Calculated properties

Compound	Space group	Functional	Result
Ag3Au8In	No. 10	r2SCAN	states at the Fermi level 0.26 per eV per atom
YPt10Bi	No. 47	r2SCAN	resistivity times mean free path along worst axis 15.2 ×10⁻¹⁶ Ω m²
CsAgGa2Br8	No. 147	r²SCAN+rVV10	electron mass (in the ab plane) 0.38 m_e; electron mass (along c) 0.40 m_e
HfTe	P-6m2	r2SCAN	shear modulus 61.0 GPa; Young's modulus 154 GPa; Poisson ratio 0.26; density 10.8 g/cm³; hydrostatic bulk modulus 106 GPa; universal anisotropy index 1.3